TaMnTe2 [P21/c] was studied in r2SCAN+D3(BJ), where its density of states N(E) averaged over approximately EF ± 0.4 eV equals 0.624 states/eV per atom, its polycrystalline shear modulus in the Voigt-Reuss-Hill approximation equals 22.70 GPa, its Young's modulus (Voigt–Reuss–Hill average) equals 59.13 GPa and its νH equals 0.302.
Nb3Se4 [P63/m] was studied in vdW-DF-C09, where its density of states N(E) averaged over approximately EF ± 0.4 eV equals 0.465 states/eV per atom.
Within r2SCAN+SOC, MgAgZn2 [I4/mmm] is found to have a density of states N(E) averaged over approximately EF ± 0.4 eV of 0.251 states/eV per atom.
Se substituting for Cl in UNCl [P4/nmm] (6.25% Se) was studied in GGA-PBEsol, where its density of states N(E) averaged over approximately EF ± 0.4 eV equals 1.642 states/eV per atom, its spin polarisation near the Fermi level equals 93.56 %, its total magnetic moment per cell equals 30.95 Bohr magnetons and its max. atomic spin moment ms equals 1.544 Bohr magnetons.
HfPdZn2 [F-43m] was studied in AM05, where its density of states N(E) averaged over approximately EF ± 0.4 eV equals 0.402 states/eV per atom.
W3AlO8 [P-1] was studied in r²SCAN, where its density of states N(E) averaged over approximately EF ± 0.4 eV equals 0.317 states/eV per atom.
Lu_Y (next to 2 Al, 10 Y and 1 Zn) in Y8ZnAl2 [P-1] (site fraction 1/24) was studied in GGA-PBEsol, where its density of states N(E) averaged over approximately EF ± 0.4 eV equals 1.054 states/eV per atom.
Cd_Ag in Hf4CoAg [P4/mmm] (site fraction 1/4) was studied in GGA-PBEsol, where its density of states N(E) averaged over approximately EF ± 0.4 eV equals 0.725 states/eV per atom, its total magnetic moment per cell equals 0.000 Bohr magnetons and its max. atomic spin moment ms equals 0.000 Bohr magnetons.
Within GGA-PBEsol, a neutral Ga vacancy (5-fold site) in Hf3Cu6Ga5 [C2/m] (28-atom cell) is found to have a density of states N(E) averaged over approximately EF ± 0.4 eV of 0.429 states/eV per atom.
Within HSE, a neutral Cu vacancy in CaMg2Cu4 [I4/mmm] (28-atom cell) is found to have a density of states N(E) averaged over approximately EF ± 0.4 eV of 0.327 states/eV per atom.
Within r²SCAN, B substituting for C (site 3 of 4) in HfTa5C6 [P4/mmm] (1 in 24) is found to have a density of states N(E) averaged over approximately EF ± 0.4 eV of 0.281 states/eV per atom.
Within GGA-PBEsol, Co_Fe (next to 8 Ni and 4 Pt) in Fe3Pt2Ni7 [P-4m2] (16.7% Co doping) is found to have a density of states N(E) averaged over approximately EF ± 0.4 eV of 0.994 states/eV per atom, a spin polarisation near the Fermi level of -59.18 %, a total magnetic moment per cell of 27.29 Bohr magnetons and a max. atomic spin moment ms of 2.992 Bohr magnetons.
Within mBEEF, neutral Al_Sr in Sr2Pt4AlSi3 [P-4m2] (simulation box of 30 atoms) is found to have a density of states N(E) averaged over approximately EF ± 0.4 eV of 0.443 states/eV per atom.
Zn_Al (5-fold site) in LaCoAl6 [P4/mmm] (site fraction 1/24) was studied in r²SCAN, where its density of states N(E) averaged over approximately EF ± 0.4 eV equals 0.394 states/eV per atom.
Neutral v_Cu in CaCu2Ga3 [P6/mmm] (simulation box of 36 atoms) was studied in r²SCAN, where its density of states N(E) averaged over approximately EF ± 0.4 eV equals 0.268 states/eV per atom.
Within TM, neutral v_Ta in TaNiSi [P-62m] (simulation box of 27 atoms) is found to have a density of states N(E) averaged over approximately EF ± 0.4 eV of 0.580 states/eV per atom.
Neutral v_N in Ti3NbN [Pm-3m] (simulation box of 35 atoms) was studied in HSE, where its density of states N(E) averaged over approximately EF ± 0.4 eV equals 0.522 states/eV per atom.
ordered In0.5Al0.5S [I4/mcm] was studied in GGA-PBEsol, where its density of states N(E) averaged over approximately EF ± 0.4 eV equals 0.091 states/eV per atom.
Mo2Ga2C [P63/mmc] was studied in r2SCAN+SOC, where its density of states N(E) averaged over approximately EF ± 0.4 eV equals 0.396 states/eV per atom.
Within HSE, Pt_Ag (site 1 of 3) in Sc6IrAg5 [Immm] (site fraction 1/10) is found to have a density of states N(E) averaged over approximately EF ± 0.4 eV of 0.526 states/eV per atom.
Sr_Ca in Ca2AgGa6Sn [C222] (site fraction 1/6) was studied in HSE, where its density of states N(E) averaged over approximately EF ± 0.4 eV equals 0.192 states/eV per atom.
Within r2SCAN+D3(BJ), P substituting for S (site 3 of 3) in Ta2WS5Se [Cm] (1 in 20) is found to have a density of states N(E) averaged over approximately EF ± 0.4 eV of 0.512 states/eV per atom.
Al_Pd in 1T-palladium ditelluride (site fraction 1/9) was studied in MS-PBEl, where its density of states N(E) averaged over approximately EF ± 0.4 eV equals 0.449 states/eV per atom.
In_Hg in Cu2HgGeSe2Te2 [C2] (site fraction 1/4) was studied in HSE, where its density of states N(E) averaged over approximately EF ± 0.4 eV equals 0.136 states/eV per atom.
Ge_Al (next to 6 Al, 4 Ni and 4 Ru) in RuRhNiAl3 [P4mm] (site fraction 1/12) was studied in LDA, where its density of states N(E) averaged over approximately EF ± 0.4 eV equals 0.317 states/eV per atom.
Within vdW-DF3-opt1, SrRh4P3 [P4/mmm] is found to have a density of states N(E) averaged over approximately EF ± 0.4 eV of 0.387 states/eV per atom.
Neutral v_Y in YSc2N3 [P-3m1] (simulation box of 24 atoms) was studied in WC, where its density of states N(E) averaged over approximately EF ± 0.4 eV equals 0.369 states/eV per atom.
Ga_Ni (next to 3 Co, 3 Cu and 6 Ni) in CoNiCu2 [P3m1] (25% Ga doping) was studied in TASK, where its density of states N(E) averaged over approximately EF ± 0.4 eV equals 0.599 states/eV per atom, its spin polarisation near the Fermi level equals -54.43 %, its total magnetic moment per cell equals 9.224 Bohr magnetons and its max. atomic spin moment ms equals 1.975 Bohr magnetons.
Cd substituting for Sb in CaFe4Sb12 [Im-3] (1 in 24) was studied in GGA-PBEsol, where its density of states N(E) averaged over approximately EF ± 0.4 eV equals 0.750 states/eV per atom, its spin polarisation near the Fermi level equals -17.38 %, its total magnetic moment per cell equals 2.204 Bohr magnetons and its max. atomic spin moment ms equals 0.869 Bohr magnetons.
Si_Sn in delta-AuSn (4.17% Si doping) was studied in r²SCAN (remark: doubtful), where its density of states N(E) averaged over approximately EF ± 0.4 eV equals 0.407 states/eV per atom.
Ti_Zr (site 2 of 3) in Zr2S3 [P-31c] (site fraction 1/16) was studied in GAM, where its density of states N(E) averaged over approximately EF ± 0.4 eV equals 0.496 states/eV per atom.
HfRhAl [Pnma] was studied in optPBE-vdW, where its density of states N(E) averaged over approximately EF ± 0.4 eV equals 0.504 states/eV per atom.